DFT results

Compound  Space group  Case  Functional  Remark  Result
half-Heusler IrHfSb  -  negative charge carriers (e⁻)  HSE06 + SOC  -  max. power factor/τ (T = 300 K) 14 ×10¹⁰ W/(m K² s); max. power factor/τ (T = 600 K) 43 ×10¹⁰ W/(m K² s); max. power factor/τ (T = 900 K) 74 ×10¹⁰ W/(m K² s)
CaSrGe  Pnma  negative charge carriers (e⁻)  HSE06 + SOC  -  max. power factor/τ (T = 300 K) 6.7 ×10¹⁰ W/(m K² s); max. power factor/τ (T = 600 K) 21 ×10¹⁰ W/(m K² s); max. power factor/τ (T = 900 K) 37 ×10¹⁰ W/(m K² s)
Mg3BiN  Pm-3m  electrons  HSE06 + SOC  -  maximum PF/τ at room temperature with a Seebeck coefficient of at least 100 μV/K in magnitude 5.8 ×10¹⁰ W/(m K² s); maximum PF/τ at 600 K with a Seebeck coefficient of at least 100 μV/K in magnitude 18 ×10¹⁰ W/(m K² s); maximum PF/τ at 900 K with a Seebeck coefficient of at least 100 μV/K in magnitude 54 ×10¹⁰ W/(m K² s)
CaGe3S4  Cmcm  negative charge carriers (e⁻)  r²SCAN + SOC  The undoped crystal's own electrons and holes change the coefficient by 10 μV/K or more up to 10¹⁸ per cm³ at 900 K, and the second set's often at heavier doping and lower temperature too. Those values hang on the gap, and on giving electrons and holes the same relaxation time. r2SCAN usually makes a gap too narrow. HSE06 gives these bands a gap of 1.10 eV  maximum PF/τ at room temperature with a Seebeck coefficient of at least 100 μV/K in magnitude 6.5 ×10¹⁰ W/(m K² s)